First-principles data

compound  case  functional  remark  harmonic vibrational frequency [cm-1]  band position with Morse anharmonic correction [cm-1]  harmonic band position after H → D exchange [cm-1]
(101) surface of α-cristobalite SiO₂ with 4.9 Q³ silanols/nm²  band of the O-H stretch of OH bonded to Si (one mode per cell) at the reacting site before the step O-SiMe3* + Al2Me6 → O-Al2Me5* + SiMe4 (earlier: SiMe3(NMe2) binds at O-H and loses NMe2 as HNMe2), A_cell = 1.6 nm²  r2SCAN+rVV10  such values missed their lab check in r2SCAN+rVV10  3782  3592  2754